Calculated properties

## monoclinic HfZrTi₂Si₂Ge₂ [Pm], 1 + 1 superlattice
DFT-r2SCAN results
mean distance from Hf to its 6 nearest neighbours: 2.744 Å
mean distance from Zr to its 6 nearest neighbours: 2.749 Å

## orthorhombic RbLaHfZrO₆ [Amm2], 2 + 2 superlattice
DFT-PBE results
mean distance from Hf to its 6 nearest neighbours: 2.092 Å